First-principles data

Heusler Co2MnGa [#225] (at a temperature of 300 K) was studied in r2SCAN meta-GGA (remark: metallic, and in good metals electrons carry most of the heat; the lattice part leaves out scattering by electrons, so may be too high), where its PBEsol Wiedemann-Franz electronic thermal conductivity κ_el at room temperature equals 26 W/mK, its lattice thermal conductivity κ_L equals 33 W/mK, its monoisotopic lattice thermal conductivity equals 34 W/mK, its lattice thermal conductivity at a grain size of 100 nm equals 24 W/mK, its lattice thermal diffusivity equals 10 mm²/s, its ρc_v equals 3.30 MJ/(m³ K) and its heat-capacity-weighted anharmonic linewidth (% of frequency) equals 0.41.

tetragonal Rh-Sn compound RhSn2 [#140] (at a temperature of 300 K) was studied in r2SCAN meta-GGA (remark: metallic, and in good metals electrons carry most of the heat; the lattice part leaves out scattering by electrons, so may be too high), where its electronic thermal conductivity κ_e at room temperature estimated using the Wiedemann-Franz law equals 39 W/mK, its lattice contribution to the thermal conductivity parallel to a equals 2.3 W/mK, its κ_L along b equals 2.3 W/mK and its κ_ph ∥ c equals 2.8 W/mK.

Within r2SCAN meta-GGA, L10 VPt (at a temperature of 300 K) (remark: metallic, and in good metals electrons carry most of the heat; the lattice part leaves out scattering by electrons, so may be too high) is found to have an electronic thermal conductivity κ_e at room temperature estimated using the Wiedemann-Franz law of 56 W/mK, a grain-interior phonon thermal conductivity parallel to a at 100 nm grain size of 18 W/mK, a b-axis lattice thermal conductivity of a single 100 nm grain of 18 W/mK and an intragrain lattice thermal conductivity along c for a grain size of 100 nm of 4.5 W/mK.

tetragonal yttrium tetraboride (YB4) [#127] (at a temperature of 300 K) was studied in r2SCAN meta-GGA (remark: metallic, and in good metals electrons carry most of the heat; the lattice part leaves out scattering by electrons, so may be too high), where its electronic thermal conductivity κ_e at room temperature estimated using the Wiedemann-Franz law equals 39 W/mK, its lattice thermal conductivity κ_L equals 42 W/mK, its monoisotopic lattice thermal conductivity equals 45 W/mK, its lattice thermal conductivity at a grain size of 100 nm equals 13 W/mK, its lattice thermal diffusivity equals 18 mm²/s, its ρc_v equals 2.35 MJ/(m³ K) and its heat-capacity-weighted anharmonic linewidth (% of frequency) equals 0.49. In the lab, it shows a thermal conductivity of 29.2 W/(m K) (300 K).

Within r2SCAN meta-GGA, ZrGe2 [Cmcm] (at 300 K) (remark: metallic, and in good metals electrons carry most of the heat; the lattice part leaves out scattering by electrons, so may be too high) is found to have an electronic thermal conductivity κ_e at room temperature estimated using the Wiedemann-Franz law of 27 W/mK, a lattice contribution to the thermal conductivity parallel to a of 17 W/mK, a κ_L along b of 6.7 W/mK and a κ_ph ∥ c of 19 W/mK.

Within r2SCAN meta-GGA, CoGa3 [P42/mnm] (at 300 K) (remark: metallic, and in good metals electrons carry most of the heat; the lattice part leaves out scattering by electrons, so may be too high) is found to have an electronic thermal conductivity κ_e at room temperature estimated using the Wiedemann-Franz law of 10 W/mK, a lattice contribution to the thermal conductivity parallel to a of 2.3 W/mK, a κ_L along b of 2.3 W/mK and a κ_ph ∥ c of 1.5 W/mK.

distorted 1T-niobium ditelluride (at a temperature of 300 K) was studied in r2SCAN+rVV10 (remark: metallic, and in good metals electrons carry most of the heat; the lattice part leaves out scattering by electrons, so may be too high), where its electron thermal conductivity at room temperature via the Wiedemann–Franz relation (PBEsol including spin–orbit interaction) equals 7.5 W/mK, its lattice thermal conductivity κ_L equals 5.1 W/mK, its monoisotopic lattice thermal conductivity equals 5.1 W/mK, its lattice thermal conductivity at a grain size of 100 nm equals 3.3 W/mK, its lattice thermal diffusivity equals 3.4 mm²/s, its ρc_v equals 1.49 MJ/(m³ K) and its heat-capacity-weighted anharmonic linewidth (% of frequency) equals 1.1. Experimentally, it has a thermal conductivity of 0.019 W/(cm K), or 1.9 W/(m K) (ceramic, 300 K, sintered bar).

Within r2SCAN meta-GGA, Zr2InN [P63/mmc] (at 300 K) (remark: metallic, and in good metals electrons carry most of the heat; the lattice part leaves out scattering by electrons, so may be too high) is found to have an electronic thermal conductivity κ_e at room temperature estimated using the Wiedemann-Franz law of 23 W/mK, a lattice thermal conductivity κ_L of 12 W/mK, a monoisotopic lattice thermal conductivity of 14 W/mK, a lattice thermal conductivity at a grain size of 100 nm of 8.2 W/mK, a lattice thermal diffusivity of 5.9 mm²/s, a ρc_v of 2.08 MJ/(m³ K) and a heat-capacity-weighted anharmonic linewidth (% of frequency) of 0.65.

Within r2SCAN meta-GGA, Pd2Sn [Pnma] (at 300 K) (remark: metallic, and in good metals electrons carry most of the heat; the lattice part leaves out scattering by electrons, so may be too high) is found to have an electronic thermal conductivity κ_e at room temperature estimated using the Wiedemann-Franz law of 38 W/mK, a grain-interior phonon thermal conductivity parallel to a at 100 nm grain size of 0.76 W/mK, a b-axis lattice thermal conductivity of a single 100 nm grain of 0.97 W/mK and an intragrain lattice thermal conductivity along c for a grain size of 100 nm of 1.0 W/mK.

τ-MnAl [P4/mmm] (at 300 K) was studied in r2SCAN meta-GGA (remark: metallic, and in good metals electrons carry most of the heat; the lattice part leaves out scattering by electrons, so may be too high), where its PBEsol Wiedemann-Franz electronic thermal conductivity κ_el at room temperature equals 52 W/mK, its lattice thermal conductivity κ_L equals 28 W/mK, its monoisotopic lattice thermal conductivity equals 28 W/mK, its lattice thermal conductivity at a grain size of 100 nm equals 20 W/mK, its lattice thermal diffusivity equals 10 mm²/s, its ρc_v equals 2.66 MJ/(m³ K) and its heat-capacity-weighted anharmonic linewidth (% of frequency) equals 0.60.

MoIr3 [P63/mmc] (at 300 K) was studied in r2SCAN meta-GGA (remark: metallic, and in good metals electrons carry most of the heat; the lattice part leaves out scattering by electrons, so may be too high), where its electronic thermal conductivity κ_e at room temperature estimated using the Wiedemann-Franz law equals 50 W/mK, its lattice contribution to the thermal conductivity parallel to a equals 14 W/mK, its κ_L along b equals 14 W/mK and its κ_ph ∥ c equals 20 W/mK.

kagome Fe3Sn2 (at a temperature of 300 K) was studied in r2SCAN meta-GGA (remark: metallic, and in good metals electrons carry most of the heat; the lattice part leaves out scattering by electrons, so may be too high), where its PBEsol Wiedemann-Franz electronic thermal conductivity κ_el at room temperature equals 14 W/mK, its lattice contribution to the thermal conductivity parallel to a equals 2.0 W/mK, its κ_L along b equals 2.0 W/mK and its κ_ph ∥ c equals 1.1 W/mK.

Within r2SCAN meta-GGA, C38-type manganese aluminum germanide (at a temperature of 300 K) (remark: metallic, and in good metals electrons carry most of the heat; the lattice part leaves out scattering by electrons, so may be too high) is found to have a PBEsol Wiedemann-Franz electronic thermal conductivity κ_el at room temperature of 17 W/mK, a lattice thermal conductivity κ_L of 11 W/mK, a monoisotopic lattice thermal conductivity of 11 W/mK, a lattice thermal conductivity at a grain size of 100 nm of 6.7 W/mK, a lattice thermal diffusivity of 4.3 mm²/s, a ρc_v of 2.53 MJ/(m³ K) and a heat-capacity-weighted anharmonic linewidth (% of frequency) of 1.0.

Within r2SCAN meta-GGA, FeSn2 [I4/mcm] (at 300 K) (remark: metallic, and in good metals electrons carry most of the heat; the lattice part leaves out scattering by electrons, so may be too high) is found to have a PBEsol Wiedemann-Franz electronic thermal conductivity κ_el at room temperature of 21 W/mK, a lattice contribution to the thermal conductivity parallel to a of 4.7 W/mK, a κ_L along b of 4.7 W/mK and a κ_ph ∥ c of 6.2 W/mK.

orthorhombic SrNbO3 (strontium niobium oxide) [#62] (at a temperature of 300 K) was studied in r2SCAN meta-GGA (remark: metallic, and in good metals electrons carry most of the heat; the lattice part leaves out scattering by electrons, so may be too high), where its electronic thermal conductivity κ_e at room temperature estimated using the Wiedemann-Franz law equals 67 W/mK, its lattice contribution to the thermal conductivity parallel to a equals 4.8 W/mK, its κ_L along b equals 4.6 W/mK and its κ_ph ∥ c equals 4.6 W/mK.

orthorhombic Nb2B3 (niobium boride) [#63] (at a temperature of 300 K) was studied in r2SCAN meta-GGA (remark: metallic, and in good metals electrons carry most of the heat; the lattice part leaves out scattering by electrons, so may be too high), where its electronic thermal conductivity κ_e at room temperature estimated using the Wiedemann-Franz law equals 62 W/mK, its lattice thermal conductivity κ_L equals 69 W/mK, its monoisotopic lattice thermal conductivity equals 71 W/mK, its lattice thermal conductivity at a grain size of 100 nm equals 26 W/mK, its lattice thermal diffusivity equals 25 mm²/s, its ρc_v equals 2.80 MJ/(m³ K) and its heat-capacity-weighted anharmonic linewidth (% of frequency) equals 0.40.

orthorhombic Ir2Si (iridium silicide) [#62] (at a temperature of 300 K) was studied in r2SCAN meta-GGA (remark: metallic, and in good metals electrons carry most of the heat; the lattice part leaves out scattering by electrons, so may be too high), where its electronic thermal conductivity κ_e at room temperature estimated using the Wiedemann-Franz law equals 16 W/mK, its grain-interior phonon thermal conductivity parallel to a at 100 nm grain size equals 4.3 W/mK, its b-axis lattice thermal conductivity of a single 100 nm grain equals 5.8 W/mK and its intragrain lattice thermal conductivity along c for a grain size of 100 nm equals 2.8 W/mK.

Within r2SCAN meta-GGA, fluorite-type PtSn2 [#225] (at a temperature of 300 K) (remark: metallic, and in good metals electrons carry most of the heat; the lattice part leaves out scattering by electrons, so may be too high) is found to have an electronic thermal conductivity κ_e at room temperature estimated using the Wiedemann-Franz law of 63 W/mK, a lattice thermal conductivity κ_L of 3.5 W/mK, a monoisotopic lattice thermal conductivity of 3.6 W/mK, a lattice thermal conductivity at a grain size of 100 nm of 2.7 W/mK, a lattice thermal diffusivity of 2.0 mm²/s, a ρc_v of 1.78 MJ/(m³ K) and a heat-capacity-weighted anharmonic linewidth (% of frequency) of 2.4.

rocksalt tantalum monocarbide [#225] (at a temperature of 300 K) was studied in r2SCAN meta-GGA (remark: metallic, and in good metals electrons carry most of the heat; the lattice part leaves out scattering by electrons, so may be too high), where its electronic thermal conductivity κ_e at room temperature estimated using the Wiedemann-Franz law equals 38 W/mK, its lattice thermal conductivity κ_L equals 150 W/mK, its monoisotopic lattice thermal conductivity equals 150 W/mK, its lattice thermal conductivity at a grain size of 100 nm equals 46 W/mK, its lattice thermal diffusivity equals 54 mm²/s, its ρc_v equals 2.77 MJ/(m³ K) and its heat-capacity-weighted anharmonic linewidth (% of frequency) equals 0.31. Measurements on it find a thermal conductivity of 22.2 W/(m K) (ceramic, 298 K, hot-pressed or sintered).

Within r2SCAN meta-GGA, AlB2-type NbB2 [P6/mmm] (at 300 K) (remark: metallic, and in good metals electrons carry most of the heat; the lattice part leaves out scattering by electrons, so may be too high) is found to have an electronic thermal conductivity κ_e at room temperature estimated using the Wiedemann-Franz law of 74 W/mK, a lattice contribution to the thermal conductivity parallel to a of 94 W/mK, a κ_L along b of 94 W/mK and a κ_ph ∥ c of 62 W/mK. Experimentally, it has a thermal conductivity of 16.7 W/(m K) (hexagonal) and a thermal conductivity of 16.7 W/(m K) (296 K).

Within r2SCAN meta-GGA, tetragonal Ir-Sn compound Ir5Sn7 [#107] (at a temperature of 300 K) (remark: metallic, and in good metals electrons carry most of the heat; the lattice part leaves out scattering by electrons, so may be too high) is found to have an electronic thermal conductivity κ_e at room temperature estimated using the Wiedemann-Franz law of 12 W/mK, a lattice thermal conductivity κ_L of 2.5 W/mK, a monoisotopic lattice thermal conductivity of 2.5 W/mK, a lattice thermal conductivity at a grain size of 100 nm of 1.8 W/mK, a lattice thermal diffusivity of 1.3 mm²/s, a ρc_v of 2.00 MJ/(m³ K) and a heat-capacity-weighted anharmonic linewidth (% of frequency) of 2.2.

D019 trititanium aluminide (at a temperature of 300 K) was studied in r2SCAN meta-GGA (remark: metallic, and in good metals electrons carry most of the heat; the lattice part leaves out scattering by electrons, so may be too high), where its electronic thermal conductivity κ_e at room temperature estimated using the Wiedemann-Franz law equals 14 W/mK, its lattice contribution to the thermal conductivity parallel to a equals 14 W/mK, its κ_L along b equals 14 W/mK and its κ_ph ∥ c equals 23 W/mK.

Within r2SCAN meta-GGA, cubic Ti3AlC4 (titanium aluminum carbide) [#221] (at a temperature of 300 K) (remark: metallic, and in good metals electrons carry most of the heat; the lattice part leaves out scattering by electrons, so may be too high) is found to have an electronic thermal conductivity κ_e at room temperature estimated using the Wiedemann-Franz law of 43 W/mK, a lattice thermal conductivity κ_L of 26 W/mK, a monoisotopic lattice thermal conductivity of 27 W/mK, a lattice thermal conductivity at a grain size of 100 nm of 16 W/mK, a lattice thermal diffusivity of 9.0 mm²/s, a ρc_v of 2.93 MJ/(m³ K) and a heat-capacity-weighted anharmonic linewidth (% of frequency) of 0.78.

Within r2SCAN meta-GGA, NbIr3 [Pm-3m] (at 300 K) (remark: metallic, and in good metals electrons carry most of the heat; the lattice part leaves out scattering by electrons, so may be too high) is found to have an electronic thermal conductivity κ_e at room temperature estimated using the Wiedemann-Franz law of 94 W/mK, a lattice thermal conductivity κ_L of 31 W/mK, a monoisotopic lattice thermal conductivity of 32 W/mK, a lattice thermal conductivity at a grain size of 100 nm of 20 W/mK, a lattice thermal diffusivity of 12 mm²/s, a ρc_v of 2.66 MJ/(m³ K) and a heat-capacity-weighted anharmonic linewidth (% of frequency) of 0.25.